formula, symmetry, functional, result
F7HfSrTl, Cmcm, HSE06, calculated min. direct gap 6.85 eV
KIF4, P2/c, PBE0, calculated min. direct gap 5.50 eV; mass density 3.21 g/cm3; energy relative to the most stable decomposition products -18 meV/atom